First-principles data

formula	symmetry	theory	mean electron effective mass [electron masses]
C32H30O8S2	P-1	r²SCAN+rVV10	4.20
NaIn5S8	No. 216	DFT-r2SCAN	0.14
CuCrSbO6	P42nm	r²SCAN+U	1.60
Rb3LaBi2S6	No. 12	r²SCAN+rVV10	0.87
Cs2NiPu3O12	R-3m	DFT-r2SCAN	11.00
K2BaHg2Se4	No. 12	r²SCAN+rVV10	0.22
NaCeTiO4	No. 129	r²SCAN+U	1.00
Cu4GeP8	No. 88	DFT-r2SCAN	0.38
LaMnN3	No. 12	DFT-r2SCAN	1.10
CsBSe3	No. 9	r²SCAN+rVV10	1.90
Re2P5	No. 2	DFT-r2SCAN	2.20
Cs4Pu3Si4O17	C2/m	DFT-r2SCAN	1.20